DFT results

With PBE, we obtain for the (100) surface of PdNiGe2 (Pmn21) (5.3 Å film) a work function Φ of 4.4 eV.

Calculations on the (001) surface of VF2 (P42/mnm) (4.9 Å film) with PBEsol yield a magnetic moment per atom of 1.0 μB per atom.